Computed values

At the ωB97X-D3(BJ) level, gaseous SbCl2(NEtMe)⁺ (doublet, cation of: dichloro(ethylmethylamido)antimony) (remark: the ion is at best metastable) shows a net atomic charge of antimony in the Hirshfeld scheme of 0.63 e, a minimum Hirshfeld charge on a single Cl atom of -0.09 e, a most positive chlorine Hirshfeld atomic charge of -0.07 e, a NMeEt ligand charge (Hirshfeld) of 0.53 e, a Hirshfeld ρs(Sb) of 0.01 and a minimum Hirshfeld spin population on any Cl atom of 0.00. According to ωB97X-D3(BJ), gaseous Sb(SiMe3)Cl2⁺ (doublet, cation of: dichloro(trimethylsilyl)antimony) has a net atomic charge of antimony in the Hirshfeld scheme of 0.55 e, a trimethylsilyl ligand Hirshfeld charge of 0.55 e, a Hirshfeld (stockholder) charge of each Cl atom of -0.05 e, a Hirshfeld ρs(Sb) of 0.55, a Hirshfeld spin population of the SiMe3 ligand of 0.28 and a Hirshfeld Nα − Nβ for each Cl atom of 0.08. According to ωB97X-D3(BJ), gaseous SbH(iPr)2 (name: hydridodiisopropylantimony) has a net atomic charge of antimony in the Hirshfeld scheme of 0.20 e, a net Hirshfeld charge on the single-atom hydrogen ligand of the central antimony of -0.07 e and a Hirshfeld charge on each isopropyl ligand of -0.06 e.